DFT results

| crystal | symmetry | system | method | remark | ΔHf [eV/atom] | measured |
|---|---|---|---|---|---|---|
| MoSeTe | Pm | sheet, layer number N = 1 | PBE+D3(BJ) | - | -0.2 | - |
| ordered Sn0.75Ge0.25F2 | C2 | - | DFT (PBEsol) | - | -2.2 | - |
| Fe4Ni3PdB8 | Cm | - | MACE-MPA-0 (machine-learned potential) | - | -0.2 | - |
| RuCuAl2 | Cmme | - | DFT (PBE) | - | -0.5 | - |
| thorium diantimonide | P4/nmm | - | DFT (r2SCAN) | - | -0.9 | - |
| Cu3Rh | Pm-3m | - | DFT (PBEsol) | - | 0.1 | - |
| TiSSe | P3m1 | sheet, layer number N = 1 | r²SCAN+D3(BJ) | - | -1.4 | - |
| MoRu3 | P63/mmc | - | MACE-MPA-0 (machine-learned potential) | - | -0.1 | - |
| ordered PdGe0.5Si0.5 | Pmn2_1 | - | PET-OMat-S (machine-learned potential) | - | -0.5 | - |
| aluminum diboride | P6/mmm | - | DFT (PBE) | doubtful: it includes the strain energy of another functional's geometry | -0.1 | formation enthalpy = -16 kcal/mol, or -0.231 eV/atom (298 K) |
| AlInB6P4Sb4 | Cm | - | DFT (PBE) | - | 0.2 | - |
| InGaS2 | P63mc | - | PET-MAD-S 1.6+D3(BJ) (machine-learned potential) | - | -0.8 | - |
| In2Al3Ga5N10 | Pm | - | revPBE | doubtful: it includes the strain energy of another functional's geometry | -0.1 | - |
| CrSeTe | P3m1 | sheet, layer number N = 1 | DFT (PBEsol) | doubtful: it includes the strain energy of another functional's geometry | -0.3 | - |
| ordered Rb0.5K0.5Ba3 | P-6m2 | - | DFT (PBE) | doubtful: it includes the strain energy of another functional's geometry | 0.1 | - |
| In4AlGaP6 | P1 | - | PBE+D4 | doubtful: it includes the strain energy of another functional's geometry | -0.3 | - |